First-principles data

[optB88-vdW//r2SCAN+rVV10] bare C54-TiSi2(001), reaction HfCpCl3 → HfCl3* + C5H5* (HfCpCl3 = trichloro(cyclopentadienyl)hafnium), 1.57 nm² cell (remark: r2SCAN+rVV10 missed its lab check on barriers; a higher saddle may lie on the way; other bonds change too; the slab has a lower form): apparent barrier (transition state vs. separated reactants) = -2.40 eV
[r²SCAN] amorphous mixed oxide of indium, gallium and zinc in the atomic proportions 2:3:1, O atom (bonded to 1 In and 2 Ga; 2.75 Å from the defect) at interstitial H (charge -1; as a hydroxyl; nearest metals Ga at 2.5 Å, Ga at 2.6 Å, Ga at 2.6 Å, In at 2.9 Å and In at 2.9 Å) (remark: such values missed their lab check; a learned potential made the glass; it may ionize in a larger cell; metals trap two of the electrons, and in HSE06 such forms are almost never as stable as charge +1): C_Q (e²qQ/h) of ¹⁷O = 5.07 MHz, EFG tensor asymmetry = 0.19
[optB88-vdW//r2SCAN+rVV10] clean (111) facet of Cu, reaction [C5H4N]* + Hf(OtBu)4 → OtBu* + [C5H4N]Hf(OtBu)3* (Hf(OtBu)4 = tetrakis(tert-butoxo)hafnium) at a full inhibitor layer of pyridine (bound by pyridine → C5H4N* + ½ H2; 4.7 per nm²), less one molecule per cell,, slab cell with a surface area of 1.48 nm² (remark: not checked against measurements; a surface atom is drawn up, over an unknown barrier; from a constrained structure, not a true saddle): apparent barrier (transition state vs. separated reactants) = 1.64 eV, surface reaction barrier starting from the adsorbed state = 2.89 eV
[transition-state theory on r2SCAN+rVV10] pristine TiN(100), reaction AlMe2(OiPr) → AlMe2* + OiPr* (AlMe2(OiPr) = isopropoxodimethylaluminium), A = 1.16 nm², P = 10 Pa (remark: this method missed its lab check on sticking probabilities; with estimated vibrations): lg(A/s⁻¹) for the forward reaction of the adsorbed reactant, T = 250 °C = 12.0, log10 k_fwd (k_fwd in s⁻¹, adsorbed reactant) at 250 °C = -8.2
[transition-state theory on r2SCAN+rVV10] otherwise H-passivated Si(001) 2×1 strained +3.0% in plane, reaction Cl* + H* → HCl(g) (recombinative desorption) at neighbouring atoms of two dimers in one row (Si-Cl and Si-H), lateral cell area of 2.51 nm² (remark: this method missed its lab check on barriers; the products lie above the transition state): base-10 logarithm of the barrier-crossing rate constant in s⁻¹ at 400 °C = -8.0, base-10 logarithm of the barrier-crossing rate constant in s⁻¹ at 600 °C = -2.9, base-10 logarithm of the barrier-crossing rate constant in s⁻¹ at 800 °C = 0.2, base-10 logarithm of the barrier-crossing rate constant in s⁻¹ at 1000 °C = 2.4
[HSE06] P42/nmc-phase Hf₀.₅Zr₀.₅O₂ whose cation sites are 6.25% Mn and whose O sites are 3.12% vacant, the vacancies compensating the dopant, cell and ions relaxed to zero stress, single Hf₁₅Zr₁₅Mn₂O₆₂ SQS cell (remark: the same calculation in r2SCAN+rVV10 missed its lab check): mean static k value at fixed strain = 44.0, minimum principal static dielectric constant (clamped, constant strain) = 20.3, intermediate principal low-frequency dielectric constant at constant strain, ionic plus electronic = 41.0, largest eigenvalue of the static dielectric tensor at fixed strain = 70.9
[HSE06 (partly with r2SCAN force constants) + T-matrix and Boltzmann transport] beta-silicon carbide, tin-for-carbon substitution, neutral defects at 1e20 cm⁻³ (remark: the same calculation in r2SCAN missed its lab check): average inverse relaxation time for phonon-defect scattering at 2 THz (mass term only) = 1.3 ns⁻¹, average inverse relaxation time for phonon-defect scattering at 3 THz (mass term only) = 10 ns⁻¹, average inverse relaxation time for phonon-defect scattering at 4 THz (mass term only) = 79 ns⁻¹, average inverse relaxation time for phonon-defect scattering at 6 THz (mass term only) = 300 ns⁻¹, average inverse relaxation time for phonon-defect scattering at 8 THz (mass term only) = 83 ns⁻¹, average inverse relaxation time for phonon-defect scattering at 12 THz (mass term only) = 72 ns⁻¹
[HISS + one-dimensional multiphonon theory with HSE06 coupling] hexagonal lanthanum(III) oxide, manganese-for-lanthanum substitution, total magnetic moment 4 μB for q = 0 and 5 μB for q = -1 (remark: a lower electronic state was found; the carrier changes its orbital on the way; one vibration describes it poorly; such values missed their lab check badly, and real capture can be far faster): direct NMP electron capture cross section, 300 K, charge state 0 = 9.8e-17 cm²
[HISS] O-site N in amorphous In-Ga mixed oxide ([In]:[Ga] = 3:1), O site originally coordinated by two Ga at 1.89 and 1.98 Å and two In at 2.15 and 2.45 Å (remark: a learned potential made the glass; not checked against measurements, and a related check on crystals missed; a single hole may be bound too weakly; one site in one model): donor ionization energy (+1/0) = 0.39 eV, charge-state transition level (0/−1) under the CBM = 1.05 eV, charge-state transition level (+1/0) referenced to the VBM = 2.83 eV, acceptor ionization energy (0/−1) = 2.18 eV
[r²SCAN] amorphous InGaZnO4 of low density (5.53 g/cm³), H atom (neighbours Ga at 1.68 Å (which has 3 O), In at 1.92 Å (4 O); nearest O at 2.67 and 2.71 Å) at an O vacancy holding one H (charge 0; as H on metal; the missing O was bonded to 3 In and 1 Ga; nearest metals In at 1.9 Å, Zn at 2.1 Å, In at 2.3 Å, Ga at 3.0 Å and Ga at 3.5 Å) (remark: a learned potential made the glass; this form is never the stable one in HSE06): s-projected atomic spin population (PAW sphere) = 0.002 electrons
[r2SCAN with HSE06 band edges] tetragonal perovskite lead titanium oxide, chromium-for-titanium substitution (remark: less sure for a partly filled d or f shell; a charge may not be stable; the host's gap is unsure; this method missed its lab check): charge-state transition level (+2/+1) referenced to the VBM = 0.23 eV, charge-state transition level (+2/+1) under the CBM = 2.83 eV
[r2SCAN+rVV10] α-cristobalite SiO2(101) with 4.9 single silanols per nm², after adsorbing 0.6 HF per nm², 1.63 nm² cell: Bader charge state (average net charge) of newly added H attached to 1 O = 0.61 e, mean H-O bond length for added hydrogen bonded to 1 O = 0.969 Å
[PBEsol on rescaled r2SCAN geometries] cobalt monosilicide (CoSi) (P2₁3, cubic) (remark: not checked against measurements): bulk ballistic G/A along [111] (T = 300 K) = 0.0779 ×10¹⁵ S/m²
[LAK on r2SCAN geometries] Fd-3m silicon host with nitrogen impurities at 3.12% occupancy of the Si site (1.5×10²¹ cm⁻³), periodically repeated neutral impurity with 3m point symmetry, at the pure host's r2SCAN lattice constants, SOC not included (remark: not checked against measurements; another form is close in energy, and other methods may prefer it; other states lie between the host-like edges): computed gap between occupied and unoccupied bands of the doped supercell at the sampled k-points = 0.547 eV
[r2SCAN+rVV10] uncovered (0001) face of ruthenium, O atom (bonded to 3 Ru of the surface) of the adsorbed product of the step OMe* → O* + CH3* (earlier: OMe is adsorbed alone), 0.99 nm⁻² coverage (remark: the product may have lower forms): min. O-Ru bond length (to surface) = 1.98 Å, longest O–Ru bond length to the surface = 1.99 Å, z coordinate relative to the highest non-hydrogen atom of the slab without adsorbate = 1.2 Å
[r2SCAN+rVV10 on rescaled rev-vdW-DF2 geometries] F_Mo in MoSi₂(110) (tetragonal, Mo/Si termination, site depth 4.6 Å), F shifts off the site during geometry optimization (remark: the same calculation in rev-vdW-DF2 missed its lab check on pure metals): E_f(F_Mo) vs. HF(g) − 0.5 H₂(g) and solid Mo = 4.68 eV